Simulation summary

A surface Ir atom (bonded to O and 9 Ir, and to B of the adsorbate; 1.1 Å below the adsorbate-free surface's top heavy atom) beside intact adsorbed BH3 on Ir(111), with a quarter layer of O in fcc hollows (2×2) (coverage 0.98 per nm²) was studied in r²SCAN on r²SCAN+rVV10 geometries (remark: at best metastable, as a reacted form is lower), where its Bader atomic charge q(Ir) in the electronic ground state equals 0.02 e and its final-state partial charge on Ir from Bader analysis, including the charge of the core hole equals -0.14 e.